First-principles data

| crystal | symmetry | functional | result |
|---|---|---|---|
| Th4Ge3Bi | I4/mmm | r²SCAN+rVV10 | density 9.52 g/cm³; energy above competing phases 46 meV/atom; cohesive energy 5.87 eV/atom; states at Fermi level 0.36 per eV per atom |
| ordered Ge0.5Si0.5O2 | #65 | r²SCAN | bulk modulus 283 GPa |